{"compound": "rhombohedral BaSiF6", "space_group": "#148", "method": "r²SCAN", "remark": "doubtful", "direction-averaged hole mass mh (harmonic mean) [m0]": 3.185}
{"compound": "orthorhombic HRhS2", "space_group": "#31", "method": "r2SCAN+rVV10", "direction-averaged hole mass mh (harmonic mean) [m0]": 0.884}